Simulation summary

Sc3Te2 (Pnma) was studied in r²SCAN, where its bulk modulus equals 75 GPa. Within r²SCAN, P12Ru19Tb5 (P-62m) is found to have a bulk modulus of 224 GPa. Within r²SCAN, Cr2Si5Ti4 (Ibam) is found to have a nearest neighbours (Cr–Si) of 2.43 Å, a nearest neighbours (Si–Si) of 2.44 Å and a nearest neighbours (Ti–Si) of 2.45 Å. CoNi2Rh (Ama2) was studied in r²SCAN, where its shear modulus equals 84.5 GPa, its Young's modulus equals 226 GPa, its Poisson ratio equals 0.34, its density equals 10 g/cm³, its hydrostatic bulk modulus equals 228 GPa and its universal anisotropy index equals 0.25. Au2KS4Sb (I222) was studied in HSE06, where its calculated least direct gap equals 1.74 eV, its calculated band gap with spin-orbit coupling equals 1.65 eV and its calculated least direct gap with spin-orbit coupling equals 1.70 eV. Within r²SCAN, AgPt2Zn6 (C2/m) is found to have a nearest neighbours (Pt–Zn) of 2.66 Å and a nearest neighbours (Ag–Zn) of 2.69 Å. Within r2SCAN+rVV10, ordered YInSe0.5S1.5 (P3m1) is found to have a bulk over shear modulus of 1.81, a longitudinal sound speed of 4.12 km/s, a transverse sound speed of 2.32 km/s, a mean sound speed of 2.59 km/s, a Debye temperature of 260 K and a minimum lattice thermal conductivity of 0.56 W/(m K). Within r²SCAN, CrIn3Ti4 (P4/mmm) is found to have an absorption of a small sphere in water (400 to 700 nm) of 12 μm²/μm³ and an absorption of a small sphere in water (700 to 1350 nm) of 4.5 μm²/μm³. Within r2SCAN shifted to the HSE06 gap, GaIrO5Sr (C2/c) is found to have a calculated onset above band gap of 0.02 eV, an onset of direct absorption at 10 per μm of 1.63 eV and an efficiency of an ideal solar cell 0.5 μm thick by direct absorption of 30.5 %. Within r²SCAN, B3Eu5FO9 (Pnma) is found to have an energy above hull of 16 meV/atom, a cohesive energy of 6.23 eV/atom and a density of 6.45 g/cm³. Within r²SCAN, As4IrPd3Sr2 (P-4m2) is found to have a net magnetic moment of 0.02 μB/atom. Within r²SCAN, AlFeTa (Imma) is found to have a mean Bader charge (Ta) of 0.52 e, a mean Bader charge (Fe) of -1.65 e and a mean Bader charge (Al) of 1.13 e.